Computed values

Formula  Case  Functional  Remark  Result
clean W(110) surface  reaction Hf(NMe2)4 → Hf(NMe2)3* + NMe2* (Hf(NMe2)4 = tetrakis(dimethylamido)hafnium) at a full inhibitor layer of diethyl disulfide (bound by Et2S2 → 2 C2H5S*; 2.7 per nm²), less one molecule per cell,, 1.48 nm² surface unit cell, gas-phase pressure of 10 Pa  transition-state theory on r2SCAN+rVV10  not checked against measurements; an unconfirmed saddle; the inhibitors move aside, over an unknown barrier; the reference layer relaxed to a lower form; with estimated vibrations  log10 of the prefactor of the reaction from the adsorbed state in s⁻¹ (250 °C) 8.2; log10 of the rate constant of the reaction from the adsorbed state in s⁻¹ (250 °C) 4.0
TiN(111) whose next N layer is entirely O, with one O in three carrying H, and with the surface product of O-H* + MoO2Br2 → O-MoO2Br* + HBr  reaction MoO2Br* + H2 → MoHOBr(OH)*, 0.93 nm² surface unit cell, gas-phase pressure of 10 Pa  transition-state theory on optB88-vdW//r2SCAN+rVV10  not checked against measurements; a higher saddle may lie on the way; other bonds change too; the reference surface relaxed to a lower form  Arrhenius activation energy of the reaction from the adsorbed state (250 °C) 1.36 eV; log10 of the rate constant of the reaction from the adsorbed state in s⁻¹ (250 °C) -3.7; log10 of the reverse rate constant in s⁻¹ (250 °C) 3.7; log10 of the forward rate per site in s⁻¹, ignoring the reverse reaction (250 °C) -10.4